Computed values

| crystal | symmetry | theory | result |
|---|---|---|---|
| CdCsLaO3 | P21/m | r²SCAN | hole eff. mass (15° from bc-plane normal) 2.8 m_e; hole effective mass along b 7.2 m_e; hole effective mass at 15° from the c axis 13 m_e |
| C6H4Cl2O2 | P21/c | HSE06 | theoretical lowest direct bandgap 4.79 eV; theoretical energy gap including spin-orbit interaction 4.79 eV |